DFT results

Compound, Symmetry, Case, Method, Remark, Result
HfSiO4, I41/amd, Sr on Hf's site, r²SCAN with HSE06 band edges, a further charge may be stable, maximum stable charge state 0.00 e; lower limit of the stable charge states -2 e
α-Al2O3, R-3c, "La on Al's site next to Zr on Al's site, charge +2, spin 1/2, about C1 symmetry, nucleus: O with 4 Al at 1.83 to 1.97 Å, 2.73 Å from the atom with the most spin", HSE06, -, smallest-magnitude principal value of the ¹⁷O hyperfine tensor 0.66 MHz; principal component of A(¹⁷O) with the second-largest magnitude 0.70 MHz; oxygen-17 hyperfine interaction tensor eigenvalue farthest from zero -13.9 MHz; core correction A1c to the ¹⁷O Fermi-contact hyperfine coupling 3.84 MHz
amorphous MgSiO₃ network, -, "one N2 molecule, static structure, most stable location in one simulation box, center-to-nearest-atom distance in undisturbed glass: 2.5 Å, shortest contact: N···Mg 2.44 Å", r²SCAN+rVV10, a learned potential made the glass; bonds of the glass change, molecular Bader charge -0.07 e; intramolecular bond length 1.112 Å; largest atomic displacement u_max (glass atoms only) 0.50 Å; glass-network distortion energy ΔE_dist 0.15 eV
polar orthorhombic (Pca21) Hf0.5Zr0.5O2 with Ca on 6.25% of the cation sites and compensating vacancies on 3.12% of the O sites, -, "clamped to the polar phase's (001) plane at 0% biaxial strain, in its own lowest orientation, one quasi-random Hf15Zr15Ca2O62 cell", r²SCAN+rVV10, -, effective CN of O 3.4; average bond length lav of O 2.136 Å
*SiHF₃ → *SiHF₂ + *F on the Si/Ti-terminated Ti₅Si₃(0001) facet, -, -, optB88-vdW//rev-vdW-DF2, not checked against measurements; the program warned about an electronic state, reaction energy with each species adsorbed separately -1.13 eV
reaction H2O2* → 2 OH* on Ir(111) precovered with 2.5 Me-amd per nm², -, "1.61 nm² cell, Me-amd: N,N'-dimethylacetamidinate", harmonic transition-state theory on rev-vdW-DF2, this method missed its lab check on clean surfaces' barriers, base-10 logarithm of the forward reaction rate constant in s⁻¹ at 200 °C 10.7; base-10 logarithm of the forward reaction rate constant in s⁻¹ at 300 °C 10.9; base-10 logarithm of the forward reaction rate constant in s⁻¹ at 400 °C 11.1; base-10 logarithm of the per-site reverse rate constant in s⁻¹ at 300 °C and unit coverages -8.1
gas-phase silylation Cu(dmap)2 + SiH2Cl2 → Cu(SiHCl2)(dmap) + Hdmap, -, "Hdmap: 1-dimethylamino-2-propanol, dmap: 1-dimethylamino-2-propoxide", ωB97M-V//ωB97X-D3(BJ), not checked against measurements, "transition-state enthalpy (298 K, doublet, step 1 of 2) relative to infinitely separated reactants 35.0 kJ/mol"
Ti2CN, I41/amd, "Sn migration by the vacancy mechanism, an ordered alloy, on Ti's site, paired with a vacancy of Ti", r²SCAN, not checked against measurements; activation energies built on it missed their lab check, "Em (3D) 4.36 eV; highest transition-state energy among the impurity hops, referenced to the ground-state impurity–vacancy complex 2.42 eV"
a shorted capacitor of polar (Pca21) Hf0.5Zr0.5O2 (111) between Pt(111) electrodes, -, "6 cation planes thick, ordered alloy, fcc Pt strained to fit the film, abrupt single-domain model, polarization counted from cubic fluorite, with 1/2 O added for each outermost cation at its top interface, at the bottom electrode", r²SCAN+rVV10, this method missed its lab check; an electrode reconstructed; includes any change in the interface's bonding, electron barrier with polarization pointing away from the electrode minus that with it pointing toward the electrode 0.23 eV; eff. screening length 0.030 Å
"bare Si0.5Ge0.5(100), with buckled dimers (p(2×2))", -, "surface Ge atom (bonded to Si and 2 Ge, and to Mo of the adsorbate; 0.5 Å below the adsorbate-free surface's top heavy atom) beside reacted Mo(CO)6 (split into C5MoO5 (on Ge and Si) and CO (on Si)), coverage 0.82 per nm²", r²SCAN ΔSCF on r²SCAN+rVV10 geometries, "its lab check passed, but had no case like this; one random arrangement of the alloy; a 3p hole stands in for the 3d one; other products may be lower", "BE(Ge 3d5/2) relative to E_vac of the surface prior to adsorption (single-line experimental calibration) 33.95 eV; Ge 3d5/2 core-level shift with respect to the substrate line 0.03 eV; Ge 3d5/2 core-level shift excluding final-state screening, relative to the same line of the substrate 0.17 eV; final-state term of ΔEB(Ge 3d5/2) relative to the substrate peak -0.14 eV"
Rh_Ti defect 4.0 Å beneath the Al-terminated (110) surface of Al₃Ti, -, -, RPBE on rescaled rev-vdW-DF2 geometries, the same calculation in rev-vdW-DF2 missed its lab check on pure metals, "substitution energy E_sub (Rh on the Ti site, elemental solid reference states) -0.53 eV"
reaction OH* → H* + O* on Si-terminated IrSi(011) (axes b < a < c) precovered with 15.3 Si per nm², -, A = 1.57 nm², r²SCAN+rVV10//rev-vdW-DF2, "the same calculation in rev-vdW-DF2 missed its lab check on clean surfaces' barriers; the barrier may be too high, as the path starts above the reactants' lowest state; the surface itself rearranges; the layer is metastable", "reaction barrier measured from the adsorbed reactant 0.88 eV; coverage-induced shift of the transition-state energy from its clean-surface value, both relative to the gas phase -0.87 eV"
adsorbed RuCl₄ on Ru(0001) with preadsorbed Cl at 5.9 atoms/nm², -, A = 1.02 nm², r²SCAN+rVV10//rev-vdW-DF2, "the same calculation in rev-vdW-DF2 missed its lab check on clean surfaces; an adsorbed state may be short-lived; it may split as it lands; may be bound too weakly, as this method favours another spin", change in adsorption energy relative to the clean surface (positive = weaker binding) 3.64 eV
clean m-ZrO₂(1̄11), -, "C atom (bonded to 2 H, N and C, and to Zr of the surface) of intact adsorbed Zr(NEtMe)4, adsorption density 0.75 nm⁻²", r²SCAN ΔSCF on r²SCAN+rVV10 geometries, not checked against measurements, "core-level C 1s binding-energy shift relative to C bonded to 2 H, N and C in gaseous Zr(NEtMe)4 -0.06 eV; initial-state part of the C 1s shift (relative to C bonded to 2 H, N and C in gaseous Zr(NEtMe)4) 1.35 eV; final-state (screening) part of the C 1s shift (relative to C bonded to 2 H, N and C in gaseous Zr(NEtMe)4) -1.41 eV"
hafnium zirconate, #7, "Sc dopant on a Hf site adjacent to a Ta dopant on a Hf site, polar orthorhombic phase, Hf and Zr in alternate (001) planes, charge +1, spin 1/2, about C1 symmetry, nucleus: Ta with 7 O at 1.92 to 2.24 Å, part of the defect, 4.35 Å from the atom with the most spin", PBEsol on HSE06 geometries, -, Voronoi atomic spin population ρ 0.000 electrons
one additional Rh atom in a densified amorphous SiO₂ network, -, "charge q = +3, EF − E_VBM = Eg/2, mean of the per-cell minimum-energy sites", HSE06 on r²SCAN geometries, not checked against measurements; the glass is a bond-switching model, solution energy with a gas-phase Rh atom as reference 4.06 eV
amorphous In-Ga-Zn-O (In:Ga:Zn = 1:2:1), -, "O atom (bonded to 2 In and 1 Ga; 2.86 Å from the defect) at an O vacancy with two H 2.2 and 4.7 Å away (charge +2; as one H on metal and a hydroxyl; the missing O was bonded to 2 In, 1 Ga and 1 Zn; the metals nearest to the vacant site are Zn at 2.0 Å, Ga at 2.1 Å, In at 2.5 Å, In at 2.9 Å and Ga at 3.2 Å)", HSE06 on r²SCAN geometries, such values missed their lab check; a learned potential made the glass, ¹⁷O C_Q 4.98 MHz
amorphous In-Ga-Zn oxide (In:Ga:Zn = 1:3:6), -, "O atom (bonded to 1 Ga and 2 Zn; 3.37 Å from the defect) at interstitial H (charge -1; as a hydroxyl; nearest metals Ga at 2.5 Å, Zn at 2.5 Å, In at 3.0 Å, In at 3.0 Å and Ga at 3.0 Å)", r²SCAN, "such values missed their lab check; a learned potential made the glass; it may ionize in a larger cell; metals trap two of the electrons, and in HSE06 such forms are almost never as stable as charge +1", ¹⁷O C_Q 4.44 MHz; asymmetry parameter of the nuclear quadrupole interaction 0.18
missing Ge atom close to the GeO₂/Ge(001) heterointerface, -, "7.9 Å into the Ge from interface 1, Ge coordination 4", HSE06, one site in one model; this method missed its lab check, "a_iso (73Ge, atom with the most spin, q = +1) -143.6 MHz"
reaction Cu(hfac)(cod)* → Cu(cod)* + hfac* on Al-terminated θ-CuAl2(001) precovered with 1.6 CH3CH(CH2)CH3 per nm², -, "1.83 nm² cell, cod: 1,5-cyclooctadiene, hfac: hexafluoroacetylacetonate", harmonic transition-state theory on optB88-vdW//rev-vdW-DF2, "the same calculation in rev-vdW-DF2 missed its lab check on clean surfaces' barriers; the layer has a lower arrangement that the search missed; the layer rearranges into a lower form than its reference; no saddle was found on the path; may be too fast, as any rise to the separated fragments isn't counted", "log10 of the reactive sticking coefficient at 300 °C, neglecting site blocking by the layer 0.0"
amorphous In-Ga-Zn-O (In:Ga:Zn = 3:2:1), -, "O atom (bonded to 1 Ga and 2 Zn; 3.54 Å from the defect) at interstitial H (charge +1; as a hydroxyl; nearest metals Zn at 2.3 Å, In at 2.4 Å, In at 2.6 Å, In at 2.7 Å and In at 3.5 Å)", LAK on r²SCAN geometries, such values missed their lab check; a learned potential made the glass, ¹⁷O C_Q -4.30 MHz
trinickel silicide, #221, interstitial Ti (Tiᵢ) diffusion, r²SCAN, not checked against measurements, "Em (3D) 1.52 eV; transition-state solution energy of Ti, highest saddle, vs. elemental bulk Ti 4.71 eV; energy of the true interstitial relative to the lowest-energy configuration, in which it occupies a host site 1.39 eV; activation energy for migration as a true interstitial, with no stop on a host atom's site 1.65 eV"
2H-WSe2, P63/mmc, "Nb on W's site next to O on Se's site, 2H polytype, at the measured lattice, charge -1, atom: O with 2 W at 2.06 Å and 1 Nb at 2.11 Å, part of the defect", r²SCAN, -, ground-state Bader charge of O -1.13 e
amorphous Ga-Zn mixed oxide with a molar Ga-to-Zn ratio of 2:1, -, "O atom (of a hydroxyl; neighbours Ga at 1.86 Å (which has 5 O), Ga at 1.93 Å (5 O); H at 0.994 Å; 0.99 Å from the defect) at interstitial H (charge -1; as a hydroxyl; nearest metals Ga at 2.4 Å, Ga at 2.4 Å, Ga at 2.7 Å, Zn at 2.8 Å and Ga at 3.1 Å)", r²SCAN ΔSCF, "a learned potential made the glass; metals trap two of the electrons; includes a lasting rearrangement of the glass; without the cell's charged background, about 0.2 eV higher per unit of positive charge", O 1s binding energy relative to the average for oxygen in the defect-free film 1.19 eV